Computed values

compound  space group  system  functional  remark  calculated direct gap Eg,dir [eV]
ordered W0.5Mo0.5Se2  -  nanosheet, +1% equibiaxial in-plane strain  HSE06@PBE  -  1.816
GeBi2Sb2Se7  P3m1  -1% biaxial strain in the (0001) plane  HSE06@PBE  doubtful: the step to a band edge, which was taken from another method's bands, may not hold here  0.372